Formula  Space group  System  Theory  Remark  Result
cyclo[CCHCHCHCH](ads) → CHCHCHCHC(ads) on Co(0001)  -  -  RPBE//rev-vdW-DF2  -  activation energy from the adsorbed reactant 0.49 eV
the gas-phase dissociation MoCl2(NCMe)⁺ (rearranged) → MoCl2⁺ + MeCN  -  NCMe: acetonitrile  ωB97M-V//ωB97X-D3(BJ)  not checked against measurements  D(0 K) 2.88 eV
rhombohedral LiNbO3  R3c, no. 161  Na_{Li}  G0W0@r²SCAN + r²SCAN relaxation energies  the carriers may be the host's own; a charge may not be stable; the host's gap is unsure; the carriers probably lie mostly on the host's atoms; not converged with the cell's size; not checked against measurements  transition level (4+/3+) above E_v 1.16 eV
non-crystalline InGaZnO4  -  O atom (neighbours Ga at 1.84 Å (which has 4 O), In at 2.12 Å (5 O), In at 2.16 Å (5 O); 3.27 Å from the defect) at an O vacancy holding one H (charge -1; as H on metal; the missing O was bonded to 3 In and 1 Ga; nearest metals Ga at 1.5 Å, Zn at 1.9 Å, Ga at 2.2 Å, Zn at 3.2 Å and Ga at 3.3 Å)  DFT-r2SCAN  not checked against measurements; a learned potential made the glass; metals trap two of the electrons, and in HSE06 such forms are almost never as stable as charge +1; without the cell's charged background, about 0.2 eV higher per unit of positive charge; with the core hole its sign may differ  initial-state ΔBE(O 1s) vs. the O mean in the defect-free film -0.01 eV; initial-state oxygen 1s core-electron binding energy minus that of the same atom without the defect -0.47 eV
C  Fd-3m, no. 227  Zn_{C}, charge state -2, free-carrier scattering neglected, defect concentration 1 × 10²⁰ cm⁻³, T = 300 K, RTA  PBEsol (partly with r²SCAN force constants) + T-matrix and Boltzmann transport  the same calculation in r2SCAN missed its lab check on dopants that give free carriers; from a small supercell, whose images affect the defect strongly  50% accumulation frequency of the lattice thermal conductivity 6.1 THz; phonon mean free path ℓ at which the normalised accumulated κ is 50% 280 nm
an N vacancy near the interface of Al2O3 on GaN(0001)  -  1.5 Å into the GaN from interface 1, the Ga face, (0001), of GaN against Al2O3, at a site bonded to 4 Ga, Fermi level at the VBM of GaN, against N2 molecules  HISS  one site in one model; not converged with the cell's size; not checked against measurements  E^f (q = -2) 12.55 eV; E^f (q = -3) 16.97 eV
O-covered Ru(0001) surface (atomic O adlayer)  -  simulation cell of 1.02 nm² in the surface plane  harmonic free energies on r²SCAN+rVV10//rev-vdW-DF2  rough, and ignores reactions; a lower bound, as no denser layer was counted  equilibrium adsorbate coverage at 200 °C, p(O2) = 10 Pa 15.7 per nm²; equilibrium adsorbate coverage at 300 °C, p(O2) = 10 Pa 15.7 per nm²; equilibrium adsorbate coverage at 400 °C, p(O2) = 10 Pa 15.7 per nm²
fcc Ir Σ9 (221)[1-10] symmetrical tilt grain boundary containing N  -  interstitial, 1.13 solute atoms/nm²  r²SCAN + Landauer transport  this method missed its lab check on pure metals' clean boundaries; may not be converged  excess specific resistance relative to the clean boundary 0.034 fΩ m²; resistance-area product 0.668 fΩ m²; electron reflection coefficient R (mean) 56.7 %; Landauer conductance per unit cross-sectional area 0.8485 ×10¹⁵ S/m²
Σ65 (810)[001] symmetric tilt grain boundary in fcc Al  -  -  DFT-PBEsol  the same calculation in r2SCAN missed its lab check  grain boundary energy 0.505 J/m²
SiO2 on Si3N4 (model 2)  -  Si atom (bonded to 1 O at 1.60 Å and 3 N at 1.71 to 1.76 Å; 1.1 Å into the amorphous Si3N4 from the interface) in a stack  DFT-HSE06  one small model of the interface  net charge on Si from ground-state IAO population analysis 1.55 e
wet chemical oxidation of the Ge-Si bond in SiGe (cluster model GeH3-SiH3) by aqueous H2O2  -  multistep oxidation in 1 M etchant with 3 extra explicit solvent waters  LC-ωPBE-D3(BJ)/SMD//B3LYP-D4  this method missed its lab check; in ωB97M-V/SMD it lies below a neighboring minimum, so is no barrier from that side  ΔG_TS1 vs. isolated reactants (Si–O bond making plus 2 H transfers, T = 25 °C) 101.8 kJ/mol
amorphous indium gallium zinc oxide with an atomic ratio of In:Ga:Zn = 2:1:1  -  O atom (bonded to 1 In and 2 Ga; 1.80 Å from the defect) at interstitial H (charge +1; as a hydroxyl; nearest metals In at 2.6 Å, Ga at 2.6 Å, In at 2.6 Å, Ga at 2.6 Å and In at 2.9 Å)  DFT-r2SCAN  such values missed their lab check; a learned potential made the glass; includes a lasting rearrangement of the glass  ¹⁷O quadrupole coupling constant (C_Q) 4.42 MHz; asymmetry parameter of the nuclear quadrupole interaction 0.49